1. orthorhombic SrCu2P4 (No. 70): DFT-r2SCAN interband ε2 (3 eV) 13, interband ε2 (5 eV) 8.8
2. cubic YRhTe (No. 216): DFT-HSE06 calculated least direct gap 0.89 eV, calculated band gap with spin-orbit coupling 0.79 eV, calculated least direct gap with spin-orbit coupling 0.79 eV
3. hexagonal Rh3Sb (No. 194): DFT-r2SCAN unscreened plasma energy of free electrons 3.96 eV, least unscreened plasma energy over polarisations 3.47 eV, lowest plasmon 18.81 eV, plasmonic quality −ε1/ε2 at 633 nm 0.04, sunlight absorbed by an opaque piece 36 %, daylight through a 10 nm film 13 %
4. triclinic C7H9CuNO7P2 (No. 2): r2SCAN+rVV10 calculated band gap 1.76 eV
5. orthorhombic MnUTe3 (No. 63): r2SCAN+rVV10 field gradient Vzz (Mn) -2.68 ×10²¹ V/m², field gradient's asymmetry (Mn) 0.14, quadrupole coupling size (Mn) 21.4 MHz, highest NQR line (Mn) 6.40 MHz
6. triclinic C12H14ClNO2S (No. 2): r2SCAN+rVV10 electron density of states mass 7.0 m_e, effective density of conduction states at 300 K 4.7e+20 per cm³, distance to the next conduction band 0.12 eV, hole mass 16 m_e, hole density of states mass 12 m_e, effective density of valence states at 300 K 1e+21 per cm³
7. trigonal SrAlSi2 (No. 164): DFT-r2SCAN permittivity at 633 nm (ε1) 13, permittivity at 633 nm (ε2) 11
8. monoclinic Ca2AlRhO6 (No. 14): DFT-HSE06 calculated band gap 0.43 eV